formula & symmetry & method & result \\
\hline
ZnSc$_{4}$Hf(AsO$_{4}$)$_{6}$ & C2/m & r2SCAN & crystallographic density D$_{x}$ 4.45 g/cc; cohesive energy per atom 5.29 eV per atom \\
Cu$_{6}$Zn$_{7}$Al$_{4}$Se$_{16}$ & P1 & r2SCAN & crystallographic density D$_{x}$ 5.13 g/cc; signed distance to the hull of all other phases (positive above) 26 meV per atom; cohesive energy per atom 3.40 eV per atom \\
BiScO4 & Cmmm & r2SCAN+rVV10 & crystallographic density D$_{x}$ 6.89 g/cc; signed distance to the hull of all other phases (positive above) 20 meV per atom; cohesive energy per atom 5.23 eV per atom \\
TiW$_{2}$Au & P4/nmm & r2SCAN & crystallographic density D$_{x}$ 15.74 g/cc; signed distance to the hull of all other phases (positive above) 8 meV per atom; cohesive energy per atom 6.25 eV per atom; density of states at the Fermi level 0.30 per eV per atom \\